Crystal; Symmetry; Functional; Electronic DOS in a window of about ±0.2 eV centered on the Fermi energy [states/eV per atom]; Mean Fermi speed [10⁵ m/s]
Ni2ScIn; Fm-3m; DFT-LDA; 0.583; 5.064